Relaxed structures from a DFT study of interstitial Na in Si (Fd-3m)

They can include metastable forms, forms that only their symmetry keeps from distorting, and reference structures, such as a clean host or a free molecule. Many lattices were held, and may come from another functional. Learned potentials proposed many of the starting structures, and made any amorphous part.

A supercell with the defect (1 Na and 64 Si atoms, charge +1), relaxed in r2SCAN:
65
Lattice="10.8884 0 0 0 0 10.8885 0 -10.8885 0" pbc="T T T"
Si 8.903 -7.542 0.626
Si 6.128 -4.76 0.628
Si 3.347 -1.986 0.626
Si 0.679 -10.209 0.679
Si 6.124 -10.207 0.678
Si 3.401 -7.488 0.683
Si 0.682 -4.764 0.678
Si 8.849 -2.039 0.677
Si 4.755 -8.859 2.033
Si 10.223 -8.86 2.047
Si 7.566 -6.204 1.961
Si 2.03 -6.133 2.033
Si 10.222 -3.391 2.028
Si 4.684 -3.323 1.961
Si 2.028 -0.666 2.047
Si 7.498 -0.667 2.028
Si 3.398 -10.209 3.405
Si 8.848 -10.208 3.403
Si 0.679 -7.49 3.405
Si 6.121 -7.538 3.408
Si 3.351 -4.767 3.408
Na 6.122 -4.767 3.405
Si 8.898 -4.763 3.4
Si 0.68 -2.041 3.403
Si 6.126 -1.99 3.4
Si 2.026 -8.863 4.759
Si 7.495 -8.86 4.773
Si 10.218 -6.134 4.772
Si 2.028 -3.393 4.773
Si 7.567 -3.322 4.842
Si 4.754 -0.67 4.772
Si 10.222 -0.666 4.754
Si 4.674 -6.215 4.854
Si 0.677 -10.211 6.131
Si 6.121 -10.21 6.129
Si 8.846 -7.489 6.127
Si 0.678 -4.767 6.129
Si 3.4 -2.043 6.127
Si 3.338 -7.55 6.191
Si 6.121 -4.768 6.176
Si 8.901 -1.987 6.18
Si 4.77 -8.864 7.503
Si 10.207 -8.847 7.485
Si 2.025 -6.119 7.503
Si 7.495 -6.134 7.498
Si 4.754 -3.394 7.497
Si 10.222 -3.408 7.498
Si 2.042 -0.681 7.485
Si 7.48 -0.666 7.498
Si 8.848 -10.209 8.848
Si 6.123 -7.49 8.849
Si 3.399 -4.766 8.849
Si 8.848 -4.765 8.846
Si 0.679 -2.04 8.847
Si 6.123 -2.04 8.846
Si 3.395 -10.211 8.851
Si 0.677 -7.493 8.851
Si 7.482 -8.859 10.194
Si 2.042 -8.846 10.21
Si 4.756 -6.133 10.197
Si 10.223 -6.115 10.193
Si 2.029 -3.406 10.194
Si 7.499 -3.389 10.193
Si 4.773 -0.666 10.193
Si 10.21 -0.678 10.205

A supercell with the defect (1 Na and 216 Si atoms, charge +1), relaxed in PBEsol:
217
Lattice="16.3327 0 0 0 0 16.3327 0 -16.3327 0" pbc="T T T"
Si 6.128 -15.649 0.624
Si 3.334 -12.859 0.61
Si 8.918 -2.111 0.61
Si 11.581 -15.653 0.675
Si 0.67 -15.65 0.678
Si 8.851 -12.926 0.676
Si 14.291 -12.928 0.678
Si 0.668 -10.194 0.676
Si 6.124 -10.196 0.675
Si 11.571 -10.207 0.678
Si 3.401 -7.484 0.679
Si 8.849 -7.486 0.678
Si 14.292 -7.485 0.677
Si 0.68 -4.764 0.681
Si 6.127 -4.774 0.678
Si 11.583 -4.776 0.676
Si 3.401 -2.043 0.68
Si 14.293 -2.043 0.679
Si 10.227 -14.279 2.028
Si 15.647 -14.288 2.04
Si 4.675 -14.202 1.951
Si 12.934 -11.564 2.038
Si 2.018 -11.545 2.049
Si 7.498 -11.55 2.028
Si 4.762 -8.841 2.04
Si 10.213 -8.843 2.038
Si 15.647 -8.84 2.041
Si 2.038 -6.127 2.041
Si 7.489 -6.129 2.04
Si 12.937 -6.13 2.041
Si 4.754 -3.421 2.031
Si 10.232 -3.427 2.049
Si 15.65 -3.406 2.041
Si 7.575 -0.769 1.951
Si 2.023 -0.69 2.031
Si 12.936 -0.682 2.04
Si 3.348 -15.653 3.404
Na 6.123 -15.654 3.403
Si 8.901 -15.652 3.401
Si 14.291 -15.653 3.403
Si 0.669 -12.926 3.403
Si 6.125 -12.876 3.401
Si 11.58 -12.927 3.402
Si 3.397 -10.197 3.402
Si 8.85 -10.197 3.402
Si 14.291 -10.205 3.401
Si 0.677 -7.485 3.404
Si 6.124 -7.486 3.403
Si 11.572 -7.486 3.401
Si 3.399 -4.774 3.406
Si 8.851 -4.775 3.403
Si 14.292 -4.768 3.404
Si 6.124 -2.097 3.404
Si 0.67 -2.045 3.406
Si 11.58 -2.047 3.402
Si 2.023 -14.279 4.775
Si 12.934 -14.291 4.764
Si 4.751 -11.551 4.773
Si 15.648 -11.563 4.765
Si 10.231 -11.546 4.753
Si 2.036 -8.843 4.766
Si 7.486 -8.842 4.764
Si 12.935 -8.842 4.762
Si 4.763 -6.13 4.766
Si 10.214 -6.129 4.765
Si 15.647 -6.13 4.765
Si 2.017 -3.427 4.758
Si 7.498 -3.422 4.775
Si 12.934 -3.408 4.766
Si 10.226 -0.693 4.773
Si 15.647 -0.681 4.766
Si 7.575 -14.202 4.851
Si 4.671 -0.773 4.855
Si 0.669 -15.653 6.13
Si 11.578 -15.653 6.128
Si 3.399 -12.928 6.128
Si 14.291 -12.929 6.126
Si 0.678 -10.207 6.127
Si 6.124 -10.199 6.128
Si 11.58 -10.197 6.128
Si 3.4 -7.487 6.128
Si 8.848 -7.486 6.126
Si 14.29 -7.487 6.128
Si 0.667 -4.777 6.133
Si 6.124 -4.776 6.13
Si 11.57 -4.766 6.126
Si 8.849 -2.046 6.128
Si 14.29 -2.045 6.128
Si 6.123 -15.654 6.178
Si 8.916 -12.861 6.193
Si 3.33 -2.114 6.198
Si 4.751 -14.281 7.504
Si 10.23 -14.3 7.508
Si 15.648 -14.289 7.491
Si 2.038 -11.566 7.488
Si 12.933 -11.567 7.485
Si 7.477 -11.547 7.508
Si 4.761 -8.844 7.49
Si 10.21 -8.844 7.485
Si 15.651 -8.846 7.487
Si 2.04 -6.128 7.489
Si 7.488 -6.129 7.491
Si 12.93 -6.126 7.487
Si 4.771 -3.428 7.51
Si 10.21 -3.406 7.488
Si 15.648 -3.404 7.49
Si 2.016 -0.673 7.51
Si 7.496 -0.693 7.504
Si 12.933 -0.683 7.49
Si 0.678 -12.93 8.849
Si 3.4 -10.207 8.849
Si 14.291 -10.207 8.848
Si 0.678 -7.488 8.849
Si 11.569 -7.486 8.848
Si 8.847 -4.766 8.849
Si 14.289 -4.766 8.85
Si 11.569 -2.044 8.849
Si 3.397 -15.654 8.859
Si 8.849 -15.653 8.857
Si 14.29 -15.654 8.85
Si 6.124 -12.928 8.857
Si 11.58 -12.927 8.857
Si 8.85 -10.197 8.857
Si 6.123 -7.487 8.85
Si 3.397 -4.778 8.862
Si 0.667 -2.047 8.862
Si 6.123 -2.047 8.858
Si 2.037 -14.289 10.212
Si 7.487 -14.29 10.212
Si 12.935 -14.291 10.211
Si 4.761 -11.564 10.211
Si 10.21 -11.567 10.208
Si 15.651 -11.566 10.208
Si 2.04 -8.846 10.208
Si 7.486 -8.842 10.211
Si 12.93 -8.847 10.207
Si 4.765 -6.131 10.215
Si 10.21 -6.126 10.208
Si 15.652 -6.125 10.209
Si 2.04 -3.404 10.213
Si 7.488 -3.408 10.212
Si 12.93 -3.404 10.209
Si 4.762 -0.682 10.213
Si 10.212 -0.683 10.211
Si 15.646 -0.679 10.215
Si 0.677 -15.652 11.571
Si 6.124 -15.653 11.569
Si 11.572 -15.653 11.567
Si 3.4 -12.928 11.568
Si 8.849 -12.928 11.568
Si 14.29 -12.928 11.568
Si 0.678 -10.206 11.568
Si 6.124 -10.204 11.568
Si 11.57 -10.207 11.569
Si 3.399 -7.485 11.57
Si 8.849 -7.486 11.568
Si 14.291 -7.486 11.569
Si 0.678 -4.766 11.572
Si 6.125 -4.767 11.571
Si 11.571 -4.766 11.568
Si 3.4 -2.044 11.572
Si 8.849 -2.044 11.569
Si 14.291 -2.045 11.57
Si 4.763 -14.288 12.925
Si 10.214 -14.288 12.924
Si 15.648 -14.288 12.924
Si 2.04 -11.565 12.926
Si 7.489 -11.562 12.923
Si 12.931 -11.567 12.928
Si 4.765 -8.84 12.924
Si 10.21 -8.846 12.928
Si 15.652 -8.845 12.929
Si 2.041 -6.123 12.931
Si 7.488 -6.129 12.925
Si 12.932 -6.125 12.929
Si 4.763 -3.406 12.927
Si 10.212 -3.404 12.927
Si 15.653 -3.403 12.931
Si 2.038 -0.681 12.928
Si 7.488 -0.681 12.925
Si 12.937 -0.679 12.924
Si 3.4 -15.65 14.281
Si 8.852 -15.652 14.279
Si 14.292 -15.651 14.287
Si 0.668 -12.923 14.279
Si 6.125 -12.925 14.278
Si 11.571 -12.929 14.288
Si 3.398 -10.194 14.279
Si 8.848 -10.206 14.288
Si 14.29 -10.206 14.289
Si 0.679 -7.484 14.29
Si 6.125 -7.485 14.287
Si 11.571 -7.487 14.289
Si 3.402 -4.764 14.292
Si 8.854 -4.776 14.279
Si 14.293 -4.765 14.29
Si 0.68 -2.042 14.292
Si 6.127 -2.045 14.282
Si 11.583 -2.046 14.279
Si 2.019 -14.296 15.628
Si 7.5 -14.277 15.631
Si 12.935 -14.288 15.646
Si 10.212 -11.565 15.647
Si 15.65 -11.565 15.65
Si 4.773 -11.544 15.627
Si 7.489 -8.842 15.646
Si 12.932 -8.845 15.649
Si 4.764 -6.127 15.648
Si 10.212 -6.127 15.65
Si 7.481 -3.426 15.628
Si 4.754 -0.69 15.635
Si 10.233 -0.671 15.627
Si 15.65 -0.68 15.648
Si 2.04 -8.842 15.65
Si 15.654 -6.123 15.651
Si 2.041 -3.403 15.651
Si 12.935 -3.404 15.65

A supercell with the defect (1 Na and 216 Si atoms, charge +1), relaxed in RPBE:
217
Lattice="16.3327 0 0 0 0 16.3327 0 -16.3327 0" pbc="T T T"
Si 6.127 -15.65 0.622
Si 3.333 -12.859 0.61
Si 8.918 -2.111 0.61
Si 11.581 -15.653 0.675
Si 0.67 -15.65 0.678
Si 8.851 -12.926 0.676
Si 14.291 -12.928 0.678
Si 0.668 -10.194 0.676
Si 6.124 -10.196 0.675
Si 11.571 -10.206 0.678
Si 3.401 -7.484 0.679
Si 8.849 -7.486 0.678
Si 14.292 -7.485 0.677
Si 0.68 -4.764 0.681
Si 6.127 -4.774 0.678
Si 11.583 -4.776 0.676
Si 3.401 -2.043 0.68
Si 14.293 -2.043 0.679
Si 10.228 -14.279 2.028
Si 15.647 -14.288 2.04
Si 4.674 -14.201 1.95
Si 12.934 -11.564 2.038
Si 2.018 -11.545 2.048
Si 7.498 -11.549 2.027
Si 4.762 -8.842 2.04
Si 10.213 -8.843 2.038
Si 15.647 -8.84 2.041
Si 2.038 -6.127 2.041
Si 7.489 -6.13 2.04
Si 12.937 -6.13 2.041
Si 4.753 -3.422 2.031
Si 10.232 -3.427 2.048
Si 15.65 -3.406 2.041
Si 7.576 -0.77 1.95
Si 2.023 -0.691 2.031
Si 12.935 -0.682 2.04
Si 3.346 -15.652 3.405
Na 6.123 -15.654 3.403
Si 8.904 -15.652 3.401
Si 14.291 -15.653 3.403
Si 0.669 -12.925 3.403
Si 6.125 -12.873 3.401
Si 11.58 -12.926 3.402
Si 3.397 -10.197 3.402
Si 8.85 -10.197 3.402
Si 14.291 -10.205 3.401
Si 0.677 -7.485 3.404
Si 6.124 -7.486 3.403
Si 11.572 -7.486 3.401
Si 3.399 -4.774 3.406
Si 8.852 -4.775 3.403
Si 14.292 -4.767 3.404
Si 6.125 -2.099 3.405
Si 0.67 -2.045 3.406
Si 11.58 -2.047 3.402
Si 2.022 -14.279 4.776
Si 12.934 -14.291 4.764
Si 4.751 -11.55 4.774
Si 15.648 -11.563 4.765
Si 10.231 -11.546 4.754
Si 2.036 -8.843 4.766
Si 7.486 -8.843 4.764
Si 12.935 -8.842 4.762
Si 4.763 -6.13 4.766
Si 10.214 -6.129 4.765
Si 15.647 -6.13 4.765
Si 2.017 -3.427 4.759
Si 7.498 -3.422 4.776
Si 12.934 -3.408 4.766
Si 10.227 -0.693 4.774
Si 15.647 -0.681 4.766
Si 7.576 -14.201 4.852
Si 4.671 -0.774 4.856
Si 0.669 -15.653 6.13
Si 11.579 -15.653 6.128
Si 3.399 -12.928 6.128
Si 14.291 -12.929 6.126
Si 0.678 -10.207 6.126
Si 6.124 -10.198 6.128
Si 11.581 -10.196 6.128
Si 3.4 -7.487 6.128
Si 8.848 -7.486 6.126
Si 14.29 -7.487 6.127
Si 0.667 -4.777 6.133
Si 6.124 -4.776 6.13
Si 11.57 -4.766 6.126
Si 8.849 -2.046 6.128
Si 14.29 -2.045 6.128
Si 6.123 -15.654 6.181
Si 8.917 -12.86 6.194
Si 3.331 -2.114 6.198
Si 4.751 -14.281 7.504
Si 10.231 -14.3 7.508
Si 15.647 -14.289 7.491
Si 2.038 -11.566 7.488
Si 12.933 -11.567 7.486
Si 7.477 -11.546 7.508
Si 4.761 -8.844 7.49
Si 10.21 -8.844 7.486
Si 15.651 -8.846 7.487
Si 2.04 -6.128 7.489
Si 7.488 -6.13 7.491
Si 12.93 -6.126 7.487
Si 4.771 -3.428 7.511
Si 10.211 -3.406 7.488
Si 15.648 -3.404 7.489
Si 2.016 -0.674 7.511
Si 7.497 -0.693 7.504
Si 12.933 -0.683 7.49
Si 0.678 -12.929 8.849
Si 3.4 -10.207 8.848
Si 14.291 -10.207 8.848
Si 0.678 -7.488 8.849
Si 11.57 -7.486 8.848
Si 8.847 -4.766 8.849
Si 14.289 -4.766 8.85
Si 11.569 -2.044 8.849
Si 3.397 -15.654 8.859
Si 8.85 -15.653 8.857
Si 14.29 -15.654 8.85
Si 6.124 -12.927 8.857
Si 11.581 -12.926 8.858
Si 8.851 -10.196 8.858
Si 6.123 -7.487 8.85
Si 3.397 -4.777 8.862
Si 0.667 -2.047 8.862
Si 6.123 -2.047 8.859
Si 2.037 -14.289 10.212
Si 7.487 -14.29 10.212
Si 12.935 -14.291 10.212
Si 4.761 -11.564 10.211
Si 10.21 -11.567 10.209
Si 15.651 -11.566 10.207
Si 2.04 -8.846 10.208
Si 7.486 -8.842 10.212
Si 12.93 -8.847 10.207
Si 4.765 -6.131 10.215
Si 10.21 -6.126 10.208
Si 15.652 -6.125 10.209
Si 2.04 -3.404 10.213
Si 7.488 -3.408 10.212
Si 12.931 -3.404 10.209
Si 4.762 -0.682 10.213
Si 10.213 -0.683 10.211
Si 15.646 -0.68 10.215
Si 0.677 -15.652 11.57
Si 6.124 -15.653 11.569
Si 11.573 -15.653 11.568
Si 3.4 -12.928 11.568
Si 8.849 -12.928 11.568
Si 14.291 -12.928 11.568
Si 0.678 -10.206 11.568
Si 6.124 -10.204 11.568
Si 11.57 -10.207 11.569
Si 3.399 -7.486 11.57
Si 8.849 -7.486 11.568
Si 14.291 -7.486 11.568
Si 0.678 -4.766 11.572
Si 6.125 -4.767 11.57
Si 11.571 -4.766 11.568
Si 3.4 -2.044 11.572
Si 8.849 -2.044 11.568
Si 14.291 -2.045 11.57
Si 4.763 -14.288 12.925
Si 10.214 -14.288 12.924
Si 15.648 -14.289 12.924
Si 2.04 -11.565 12.926
Si 7.489 -11.563 12.924
Si 12.931 -11.567 12.928
Si 4.765 -8.84 12.924
Si 10.21 -8.846 12.928
Si 15.652 -8.845 12.929
Si 2.041 -6.124 12.931
Si 7.488 -6.129 12.924
Si 12.932 -6.125 12.929
Si 4.763 -3.406 12.927
Si 10.212 -3.404 12.926
Si 15.653 -3.403 12.931
Si 2.038 -0.681 12.927
Si 7.488 -0.681 12.925
Si 12.937 -0.679 12.924
Si 8.852 -15.652 14.279
Si 14.292 -15.651 14.287
Si 3.399 -15.65 14.281
Si 0.668 -12.923 14.279
Si 6.125 -12.924 14.279
Si 11.571 -12.929 14.288
Si 3.398 -10.194 14.278
Si 8.848 -10.206 14.288
Si 14.29 -10.206 14.288
Si 0.679 -7.484 14.29
Si 6.125 -7.485 14.287
Si 11.571 -7.487 14.288
Si 3.402 -4.764 14.292
Si 8.854 -4.776 14.279
Si 14.293 -4.765 14.29
Si 0.68 -2.042 14.292
Si 6.127 -2.045 14.281
Si 11.583 -2.046 14.278
Si 2.018 -14.296 15.628
Si 7.5 -14.277 15.631
Si 12.935 -14.288 15.646
Si 10.212 -11.565 15.647
Si 15.649 -11.565 15.65
Si 4.773 -11.544 15.627
Si 7.489 -8.842 15.646
Si 12.932 -8.845 15.649
Si 4.764 -6.127 15.648
Si 10.212 -6.128 15.65
Si 7.481 -3.426 15.628
Si 4.754 -0.691 15.634
Si 10.233 -0.672 15.627
Si 15.65 -0.68 15.648
Si 2.04 -8.842 15.65
Si 15.654 -6.123 15.651
Si 2.041 -3.403 15.651
Si 12.935 -3.404 15.65
